When C4H6N4O2 (Cmcm) is calculated with r2SCAN+rVV10, the E(VB) − E(VB−1) is 0.07 eV. When VPd5Zn (P4/mmm) is calculated with r2SCAN meta-GGA, the bulk modulus K is 152 GPa. We ran r2SCAN meta-GGA on LiAgCaCl4 (Imma) and found that its E(VB) − E(VB−1) is 0.03 eV. When Cr2FeC (Pnma) is calculated with r2SCAN meta-GGA, the elastic tensor component C44 is 56.0 GPa, the elastic tensor component C55 is 143 GPa and the elastic tensor component C66 is 146 GPa.